Computed values

At the r2SCAN meta-GGA level, substitutional As on the Ge site at the Lomer dislocation core in Ge (Fd-3m) (Burgers vector 1/2⟨110⟩, line along ⟨110⟩, glide plane (001), core structure: 5/7 ring, one defect per 16.1 Å of line) (remark: the crystal between the cell's cores is strongly sheared) shows a distance from As to its nearest atom (at the core, charge +1) of 2.40 Å, a Löwdin charge of As (at the core, charge +1) of 0.11 e, a distance of its best site from the core's centre (charge +1) of 4.5 Å and an excess Voronoi volume of its best site in the clean core (charge +1) of -10.7 %.